DFT results

Rh (Fm-3m), substitutional S on the Rh site at the 1/2⟨110⟩ edge dislocation, b = 1/2⟨110⟩, ξ ∥ ⟨112⟩, (111) glide plane, defect repeated periodically every 9.3 Å along the line by DFT-PBEsol => shortest interatomic distance to S at the core 2.27 Å, Löwdin charge on S at the dislocation core 0.05 e, distance of the lowest-energy site from the dislocation core centre 3.6 Å, excess Voronoi volume of its most stable site in the clean dislocation core -2.2 %
InP (F-43m), S_P at the P core of the Lomer edge dislocation, Burgers vector 1/2⟨110⟩, line along ⟨110⟩, glide plane (001), core structure: 5/7 ring, one defect per 16.7 Å of line by DFT (r2SCAN) (remark: the crystal between the cell's cores is strongly sheared) => nearest-neighbour distance of S in the bulk, charge state +1 2.65 Å, q_Löwdin(S), bulk, defect charge +1 -0.28 e